DFT results

Hf2Nb2WC5 in R3m was studied in DFT (r2SCAN), where its N(E) within ~0.2 eV of E_F equals 0.256 states/eV per atom.

Au2Pd6Re in C2/m, no. 12 (+0.5% biaxial strain parallel to (010)) was studied in AM05, where its N(E) within ~0.2 eV of E_F equals 1.139 states/eV per atom.